Formula  Symmetry  Functional  Result
monoclinic Ag$_2$HgGeSeS$_3$  Cm  G0W0@r2SCAN  electron complexity factor (G0W0) 0.9; G₀W₀ conduction-band effective mass in the light-mass direction 0.13 m_0; m$_e$* (G0W0, heaviest direction) 0.16 m_0; assured G₀W₀ conduction-band complexity factor 0.9; assured m*$_{DOS}$,e (G₀W₀) 0.13 m_0
orthorhombic SiSe  Cmc2$_1$  G0W0@r2SCAN  electron complexity factor (G0W0) 2.1; G₀W₀ conduction-band effective mass in the light-mass direction 0.19 m_0; m$_e$* (G0W0, heaviest direction) 3.38 m_0; assured G₀W₀ conduction-band complexity factor 2.1; assured m*$_{DOS}$,e (G₀W₀) 0.67 m_0
chalcopyrite BeSnAs$_2$  -  G0W0@r2SCAN  electron complexity factor (G0W0) 3.1; G₀W₀ conduction-band effective mass in the light-mass direction 0.23 m_0; m$_e$* (G0W0, heaviest direction) 1.45 m_0; assured G₀W₀ conduction-band complexity factor 3.1; assured m*$_{DOS}$,e (G₀W₀) 0.67 m_0
monoclinic Zn$_2$Si$_2$As$_3$P  C2  G0W0@r2SCAN  electron complexity factor (G0W0) 2.3; G₀W₀ conduction-band effective mass in the light-mass direction 0.31 m_0; m$_e$* (G0W0, heaviest direction) 0.48 m_0; assured G₀W₀ conduction-band complexity factor 1.3; assured m*$_{DOS}$,e (G₀W₀) 0.45 m_0
chalcopyrite MgSnAs$_2$  -  G0W0@r2SCAN  electron complexity factor (G0W0) 0.9; G₀W₀ conduction-band effective mass in the light-mass direction 0.10 m_0; m$_e$* (G0W0, heaviest direction) 0.10 m_0; assured G₀W₀ conduction-band complexity factor 0.9; assured m*$_{DOS}$,e (G₀W₀) 0.10 m_0
orthorhombic Sr$_2$Ti$_3$O$_8$  Cmmm  G0W0@r2SCAN  electron complexity factor (G0W0) 2.4; G₀W₀ conduction-band effective mass in the light-mass direction 0.53 m_0; m$_e$* (G0W0, heaviest direction) 5.32 m_0; assured G₀W₀ conduction-band complexity factor 2.2; assured m*$_{DOS}$,e (G₀W₀) 1.45 m_0
trigonal Ba$_2$La$_3$Ti$_3$NbO$_{15}$  P3c1  G0W0@r2SCAN  electron complexity factor (G0W0) 1.2; assured G₀W₀ conduction-band complexity factor 1.2; assured m*$_{DOS}$,e (G₀W₀) 3.37 m_0
rhombohedral MgCN$_2$  R-3m  G0W0@r2SCAN  electron complexity factor (G0W0) 3; G₀W₀ conduction-band effective mass in the light-mass direction 0.68 m_0; m$_e$* (G0W0, heaviest direction) 0.85 m_0; assured G₀W₀ conduction-band complexity factor 1.4; assured m*$_{DOS}$,e (G₀W₀) 0.71 m_0